DFT results

| compound | space group | functional | result |
|---|---|---|---|
| Na$_{3}$NdTb$_{2}$Se$_{6}$ | C2/m, No. 12 | r²SCAN+rVV10 shifted to the HSE06 gap | refractive index at 589 nm (perpendicular to the ab plane) 2.42; refractive index at 589 nm (along b) 2.61; refractive index at 589 nm (along a) 2.61 |
| SrZnIrO5 | C2/c | DFT-r2SCAN | mean spins with what they induce (Ir) 2.72 μB |